substitutional B on the Si site at the Ti3SiC2(0001)/4H-SiC(0001) interface, 3.05×10¹⁴ atoms/cm² by r2SCAN (remark: the cell has a built-in field; a lone dopant may differ; an idealized interface; this method failed its lab check on Si and Ge) -> n-type Schottky barrier height 0.93 eV, φ_B,p 1.67 eV
monoclinic TaSb2(20-1) on an orthorhombic PtGe2(010) substrate by r2SCAN+rVV10 -> work of interfacial separation 1.67 J m⁻², shortest interfacial contact distance 2.56 Å, junction contact potential 0.31 eV
orthorhombic PtSi(011)/rhombohedral MgAl2Se4(0001) by r2SCAN+rVV10 with HSE06 band edges (remark: this method failed a lab check: a barrier's change between two metals on one substrate) -> n-SBH 0.66 eV, p-SBH 1.29 eV
Pnma MoGe2(001) on F-43m ScAuSn(110) by r2SCAN+rVV10 with HSE06 band edges (remark: this method failed a lab check: a barrier's change between two metals on one substrate) -> n-SBH 0.29 eV, p-SBH -0.14 eV
a-Ge0.7B0.3O1.13N0.48/4H-SiC interface by dielectric-dependent PBE0 (remark: a learned potential made the glass) -> computed dielectric film band gap (E_g) 5.318 eV
cubic IrP3(100) on a rhombohedral LiCoO2(10-14) substrate by r2SCAN+rVV10 -> work of interfacial separation 1.47 J m⁻², shortest interfacial contact distance 1.67 Å, interface dipole (ID) 1.08 eV
P4/mmm MnAl(001) on Pnma NdScO3(100) by r2SCAN+rVV10 with HSE06 band edges (remark: this method failed a lab check: a barrier's change between two metals on one substrate; 4f levels left out) -> n-SBH 1.26 eV, p-SBH 4.86 eV
O_i at the Ge/Si(001) heterointerface, 0.84×10¹⁴ atoms/cm² by r2SCAN (remark: a nearly equal site gives another shift) -> interfacial segregation energy (Si bulk reference) -0.06 eV, interfacial segregation energy (Ge bulk reference) -1.74 eV, shift in the band lineup of Ge with respect to Si 0.00 eV
α-Ti3SiC2(0001) on a zircon GdVO4(110) substrate by r2SCAN+rVV10 (remark: this method failed a lab check: work of separation) -> work of interfacial separation 2.83 J m⁻²
orthorhombic FeB(001) on a rhombohedral NaNO3(11-20) substrate by r2SCAN+rVV10 (remark: this method failed a lab check: work of separation) -> work of interfacial separation 1.36 J m⁻²
film of CoZn13 on 3C-SiC(110) by r2SCAN with HSE06 band edges (remark: this method failed its lab check) -> n-SBH 0.67 eV, p-SBH 1.55 eV
Al impurity on a mixed (Ge,Si) site at the interface between PtSi(110) and Si0.5Ge0.5(111), 1.25×10¹⁴ atoms/cm² by r2SCAN (remark: an idealized interface; this method failed its lab check) -> segregation energy E_seg from the Si0.5Ge0.5 interior -1.59 eV, segregation energy E_seg from the PtSi interior 0.09 eV, site-energy difference ΔE (PtSi interior − Si0.5Ge0.5 interior) -1.68 eV
Co(0001)/MgF2(100) by r2SCAN+rVV10 (remark: this method failed a lab check: a work of adhesion's change between two substrates) -> work of separation (WoS) 0.42 J m⁻², min(W_sep, 2γ_metal) 0.42 J m⁻², contact angle 147 degrees
(001)-oriented TiSi contact on (111)-oriented silicon, with antimony substituted for silicon at the interface, 1.95×10¹⁴ atoms/cm² by r2SCAN (remark: the contact is strongly strained; an idealized interface; this method failed its lab check) -> relative energy when substituting for Si in the bulk-like region of Si (main interface site = 0) 0.96 eV, energy at the substitutional site in the sixth Si atomic layer relative to the main interface site 0.91 eV, substitutional impurity energy in the third atomic plane of silicon, referenced to the principal interface site 0.70 eV, energy at the substitutional site in the second Si atomic layer relative to the main interface site 0.39 eV, energy with respect to the main interfacial site when replacing Si in the first atomic layer of silicon 0.00 eV, energy on the Si site in the first atomic layer of TiSi relative to the main interface site 0.26 eV
film of PdSn on GaN(000-1) by r2SCAN with HSE06 band edges (remark: this method failed its lab check) -> n-SBH 1.68 eV, p-SBH 1.47 eV
film of NiSi2 on Si(001), with segregated Sr by r2SCAN with HSE06 band edges (remark: this method failed its lab check) -> n-SBH -0.05 eV, p-SBH 1.17 eV
amorphous SiO2/largely crystalline HfO2 with an oxide layer of 75% B and 25% Sn by r2SCAN with HSE06's opening (remark: a learned potential made the glass) -> computed band gap E_g of the slab 4.228 eV
tetragonal AlGaAs2(112) [zincblende (110)]/γ-Mg2GeO4(110) interface by r2SCAN+rVV10 with HSE06 band edges -> valence band offset E_v(AlGaAs2) − E_v(Mg2GeO4) 2.80 eV, conduction band offset E_c(AlGaAs2) − E_c(Mg2GeO4) -0.70 eV
crystalline CuTa in contact with a-HfO2, with 4.5 O/nm² at the interface by r2SCAN with HSE06 band edges (remark: a learned potential made the glass; doubtful) -> p-SBH 3.906 eV
amorphous SiO2/largely crystalline HfO2 with a mixed oxide layer of 50% B and 50% Zr by r2SCAN (remark: a learned potential made the glass) -> Vth change -0.126 V, thickness increase 2.425 Å, formation energy per cation from the crystalline oxide 0.202 eV
orthorhombic YAlO3(110) on a hexagonal Ru(0001) substrate by r2SCAN+rVV10 (remark: an idealized interface; this method failed its lab check) -> inverse interfacial capacitance density at fixed ionic positions 0.6 m²/F, extra SiO₂-equivalent thickness with electronic screening only 0.2 Å
fluorite-type DyH2(110)/C-type Gd2O3(110) by r2SCAN+rVV10 with HSE06 band edges (remark: this method failed a lab check: a barrier's change between two metals on one substrate; 4f levels left out) -> n-SBH 0.91 eV, p-SBH 4.48 eV
interface of Hg0.5Zn0.5S0.5Se0.5 with CdxMg1−xS (x = 0.5625), pseudomorphic on Cd0.625Mg0.375S(001) by HSE06+SOC -> conduction band offset E_c(Cd0.5625Mg0.4375S) − E_c(Hg0.5Zn0.5S0.5Se0.5) 0.859 eV, valence band offset E_v(Hg0.5Zn0.5S0.5Se0.5) − E_v(Cd0.5625Mg0.4375S) 0.946 eV, computed band gap of Hg0.5Zn0.5S0.5Se0.5 1.177 eV, computed band gap of Cd0.5625Mg0.4375S 2.983 eV
film of Ca on Ge(110) by r2SCAN -> γ_int -2.34 J m⁻²